r2SCAN predicts that MgTa2B4C (P63/mmc) has an average volume per atom of 9.8 Å^3/atom. r2SCAN gives MnVAs2 (Pmc21) an average volume per atom of 16.5 Å^3/atom. r2SCAN predicts that PdHf6Sb (Pm-3) has an average volume per atom of 20.6 Å^3/atom. HSE06+D3 gives lutetium iodide (R-3) an average volume per atom of 38.5 Å^3/atom.